Simulation summary

crystal & symmetry & system & functional & remark & result & experiment \\
\hline
rock-salt MgSe & Fm-3m & - & vdW-DF-cx & - & computed largest eigenvalue gap in the neighborhood of the Fermi level 1.897 eV; computed HOMO-LUMO energy gap ΔE_HL 1.897 eV & MgSe (zinc blende, F-43m): band gap 4.05 eV (300 K) \\
cubic AgGa7 intermetallic & Fm-3m & - & r²SCAN & - & a-axis length 8.254 Å & - \\
Ti6NbMoCo4 & I4/mmm & - & MACE-MPA-0 (machine-learned potential) & - & bulk modulus B_0 158 GPa & - \\
triclinic Co2Ni5Pt3Cu6 intermetallic & P1 & - & r²SCAN & doubtful & ΔE_f -0.02 eV/atom & - \\
monoclinic copper iridium sulfide (CuIrS2) & P2/m & (100) surface, 5.9-Å-thick slab & GGA-PBEsol & - & surface formation energy 1.05 J m-2 & - \\
Hf4PtAu7Al4 & Imm2 & middle pair & r2SCAN-L & doubtful: it includes the strain energy of another functional's geometry & pair binding energy (negative = bound) 0.152 eV & - \\
orthorhombic V13Pd3 intermetallic & Amm2 & Vac_V^{0} (site 3 of 7), Pd-rich limit, 32-atom supercell & PET-MAD-S 1.6 (machine-learned potential) & - & E_f 2.47 eV & - \\
rhombohedral Zr6RuIn intermetallic & R-3 & (10-10) surface, 7.0-Å-thick slab & r²SCAN & - & WF 3.70 eV & - \\